DFT results

[DFT-HSE06] Ta2WSi2 (P4/mbm), neutral Ta-on-W antisite, 30-atom cell: average DOS within approximately ±0.4 eV of the Fermi level = 0.413 states/eV per atom
[DFT-r2SCAN] ScPdNi₂ (P4/mmm), Cu-on-Pd substitution (Cu_Pd), 1 out of 8: average DOS within approximately ±0.4 eV of the Fermi level = 0.631 states/eV per atom, largest local spin magnetic moment μ_spin = 0.335 Bohr magnetons
[DFT-HSE06] γ-Ti₃O₅ (C2/c), Al-on-O substitution (Al_O) (site 1 of 3), 1 out of 20 (remark: doubtful: the cell isn't fully relaxed): average DOS within approximately ±0.4 eV of the Fermi level = 0.129 states/eV per atom
[AM05] Cu₂InFeSe₄ (I4̄2m): average DOS within approximately ±0.4 eV of the Fermi level = 0.529 states/eV per atom, DOS spin polarization near EF = -18.78 %, largest local spin magnetic moment μ_spin = 3.242 Bohr magnetons
[DFT-PBEsol] Mg₃Y₃PtPd₂ (P31m), neutral Y-site vacancy (V_Y), 54-atom simulation cell: average DOS within approximately ±0.4 eV of the Fermi level = 0.681 states/eV per atom
[DFT (LDA)] Mg₂Sc₆CO (Fm3̄m), Cd-on-Mg substitution (Cd_Mg), 1 out of 6: average DOS within approximately ±0.4 eV of the Fermi level = 0.956 states/eV per atom
[DFT-r2SCAN] Ca₃Ag₄Al₇ (P1̄), neutral Ag-site vacancy (V_Ag) (9-fold site), 28-atom simulation cell: average DOS within approximately ±0.4 eV of the Fermi level = 0.348 states/eV per atom
[DFT-HSE06] In6Sn (R-3), Cd substituting for Sn, 1 in 5: average DOS within approximately ±0.4 eV of the Fermi level = 0.462 states/eV per atom
[HISS] NbV₂Ga₂ (C2/m), neutral vanadium-site vacancy (v_V), 30-atom simulation cell: average DOS within approximately ±0.4 eV of the Fermi level = 0.405 states/eV per atom
[r2SCAN+D3(BJ)] Sr₂MgGa₃Al₄ (C222), Li-on-Ga substitution (Li_Ga) (5-fold site), 1 out of 9: average DOS within approximately ±0.4 eV of the Fermi level = 0.257 states/eV per atom
[DFT-HSE06] Sc4RuIr3 (I4/mmm), Hf substituting for Sc, 1 in 16: average DOS within approximately ±0.4 eV of the Fermi level = 0.198 states/eV per atom
[DFT-PBEsol] MgLaPt (P31m), neutral interstitial N (Nᵢ), 27-atom simulation cell: average DOS within approximately ±0.4 eV of the Fermi level = 0.641 states/eV per atom